Mo2Nb2O11 (R-3m, no. 166), substitutional vanadium on the Mo site, 1 in every 4 substituted
functional: HSE06+D3(BJ)
remark: doubtful: it includes the strain energy of another functional's geometry
substitution energy: 1.6 eV